Calculated properties

InGaAs2 (Pmm2); DFT (PBE) (remark: doubtful: it includes the strain energy of another functional's geometry); E − E(Pmn21 ordering): 5.166 meV atom⁻¹
Pb4C3Ge (P-4m2), under 6 GPa pressure; PET-OMat-S (machine-learned potential); volume: 20.7 Å³/atom